Simulation summary

crystal & space group & case & theory & remark & result \\
\hline
AlGaP$_2$ & P3m1, no. 156 & +2% (0001) biaxial strain & PET-MAD-S 1.6 (machine-learned potential) & - & mean atomic volume 21 Å3/atom \\
Fe5Ga & C2/m & no spin & HSEsol & doubtful: it includes the strain energy of another functional's geometry & energy relative to the ferromagnetically initialized state 1821 meV per Fe atom \\
C$_{14}$H$_{22}$CuN$_4$ & P-1, no. 2 & at a pressure of 1 GPa & r2SCAN+D3(BJ) & - & net magnetic moment μ 0.0 μB/atom \\
CdK$_2$SiTe$_4$ & I-42m, no. 121 & +1% (110) biaxial strain & hybrid DFT (HSE06) & - & (110) out-of-plane strain -0.622 % \\
Cr$_2$FeNi$_2$Pt & P4mm, no. 99 & - & DFT (LDA) & doubtful: it includes the strain energy of another functional's geometry & formation energy per atom 0.0 eV atom⁻¹ \\
HfSe$_2$ & Pa-3, no. 205 & - & DFT (LDA) & - & formation energy per atom -1.1 eV atom⁻¹ \\
Y2ScGaN4 & C2/m & - & DFT (LDA) & - & formation energy per atom -1.7 eV atom⁻¹ \\
SeSn$_2$Te & - & two-dimensional (2D) nanosheet, in-plane strain: -1%, biaxial & hybrid DFT (HSE06) & - & calculated E$_g$ 1.1 eV \\
Al$_2$Au$_2$Cd$_2$Sr & R-3m, no. 166 & - & HISS & - & calculated E$_g$ 0.0 eV \\
LiLuCl4 & I41/a & -1.2% biaxial strain in the (100) plane & DFT (r2SCAN) & - & mean atomic volume 21 Å3/atom \\
CuIn$_5$ & P4/mmm, no. 123 & -3% (100) biaxial strain & hybrid DFT (HSE06) & - & mean atomic volume 23 Å3/atom \\
CuLi$_7$ & C2/m, no. 12 & - & DFT-PBEsol & - & mean atomic volume 18 Å3/atom \\
C$_6$H$_2$Br$_2$N$_2$O & P2$_1$2$_1$2$_1$, no. 19 & at a pressure of 1 GPa & OFR2 & doubtful & hole eff. mass (directional harmonic avg.) 5.749 m₀ \\
MnNi$_6$ & R-3m, no. 166 & - & MACE-MPA-0 (machine-learned potential) & without LO-TO splitting & ω$_{max}$(Γ) 278 cm-1 \\
Rb$_2$Si$_3$Te$_5$ & C2/m, no. 12 & - & HISS & - & calculated E$_g$ 0.4 eV \\
Cu3As2O8 & P-1 & -2.25% uniaxial strain along [100], other dimensions held & DFT-PBEsol & not the ground state & calculated E$_g$ 0.0 eV \\